Ca6MgNi2 (Immm) | r2SCAN | formation energy: -0.03 eV per atom
CsBa2Br4Cl (I4/mcm) | r2SCAN+rVV10 | formation energy: -2.49 eV per atom
Sr2YCu3O7 (Pmmm) | r2SCAN | formation energy: -2.08 eV per atom
Na2Mn3O7 (P-1) | r2SCAN+U | formation energy: -1.95 eV per atom